| Formula | System | Functional | Remark | XPS chemical shift of Ru 3d5/2 from the substrate component [eV] | ΔBE_initial(Ru 3d5/2) vs. substrate peak [eV] | Final-state contribution to the Ru 3d5/2 core-level shift relative to the substrate peak [eV] |
|---|---|---|---|---|---|---|
| bare RuAl (110) substrate | surface Ru atom (bonded to 6 Al and 4 Ru, and to S of the adsorbate; 0.2 Å above the adsorbate-free surface's top heavy atom; one of 2 alike) beside reacted SF4 (split into FS (on Ru), F (on Al) and 2 × F (on Al and Ru)), at a coverage of 1.00/nm² | r2SCAN ΔSCF on r2SCAN+rVV10 geometries | its lab check passed, but had no case like this; other products may be lower | 0.42 | 0.48 | -0.06 |